Computed values

According to r2SCAN, Mg2Zn2Ga7 (space group C2/m) has a stiffness coefficient c<sub>44</sub> of 13.8 GPa, a stiffness coefficient c<sub>55</sub> of 19.3 GPa, a stiffness coefficient c<sub>66</sub> of 13.2 GPa, a stiffness coefficient c<sub>15</sub> of -5.5 GPa, a stiffness coefficient c<sub>25</sub> of 0.3 GPa and a stiffness coefficient c<sub>35</sub> of 0.3 GPa.